Computed values

initially bare Mo(110), then modified (added S: 4.8 per nm²), recoil ejection of Mo from the surface, kick along the outward normal to the Mo atom, which has 10 Mo-Mo and 1 Mo-S bonds to the surface and lies 1.83 Å below the highest atom, 0.84 nm² cell at 0 K, one trajectory after a recoil of 7.765 eV by r2SCAN molecular dynamics => force on Mo at 129.74 fs (positive back toward the surface) 1.16 eV/Å, force on Mo at 163.71 fs (positive back toward the surface) 0.90 eV/Å, force on Mo at 206.18 fs (positive back toward the surface) 0.55 eV/Å, force on Mo at 261.39 fs (positive back toward the surface) 0.30 eV/Å, force on Mo at 329.33 fs (positive back toward the surface) 0.14 eV/Å